formula & symmetry & theory & volume-normalised absorption cross-section of a small spherical particle in water over 400–700 nm [μm²/μm³] & volume-normalised absorption cross-section of a small spherical particle in water over 700–1350 nm [μm²/μm³] \\
\hline
orthorhombic Hf3Ir2Zn & Cmmm & DFT (r2SCAN) & 16 & 4.7 \\
tetragonal TiNbPt14 & P4/mmm & DFT (r2SCAN) & 9.5 & 2.5 \\
hexagonal SrCaPd4Ge2 & P-6m2 & DFT (r2SCAN) & 35 & 3.9 \\
orthorhombic MgBi2 & Cmcm & r²SCAN+rVV10 & 15 & 3.8 \\